Computed values

| formula | space group | theory | calculated band gap [eV] |
|---|---|---|---|
| ordered Mg$_{0.4}$Zn$_{0.6}$Se$_{0.2}$S$_{0.8}$ | #119 | HSE06 | 3.58 |
| Li$_{2}$TeCl$_{6}$ | #162 | r2SCAN+rVV10 | 2.80 |